Task: estimate the PBE0 result for CsRb2IrO4 (I-4m2).
Answer: largest single-site spin moment (m_max) 0.979 μ_B

Task: estimate the RS-DDH result for AgCdPS4 (No. 82).
Answer: theoretical bandgap 3.28 eV

Task: estimate the GFN1-xTB (tight binding) result for HfTi3CN2 (P1).
Answer: volume per atom 11.1 Å^3/atom

Task: estimate the rVV10 result for C3H3N7O3 (No. 2) (ε_biax = -1.6% in the (100) plane) (remark: doubtful).
Answer: harmonic average of the effective mass of holes over crystal directions 3.511 m0

Task: estimate the HSE06 result for Rb2NaCoH6 (No. 164) (applied [0001]–[1-100] shear of +3.6%).
Answer: theoretical minimum vertical band gap 4.183 eV, median ħω of optical transitions 8.257 eV, E_strain 0.323 meV/atom and τ_shear 0.167 GPa

Q: What does PBEsol give for In3GaP4 (R-3m) (at 6 GPa) (remark: doubtful)?
A: The electronic density of states near the Fermi level (within about 0.2 eV) is 0.442 states/eV per atom.

Task: estimate the SOGGA11 result for TiNbC (P-3m1) (P-3m1 order with 12% unlike pairs).
Answer: formation enthalpy -0.75 eV atom⁻¹

Q: What does r2SCAN give for V5ReRu4 (No. 123)?
A: The volume per atom is 13.4 Å^3/atom.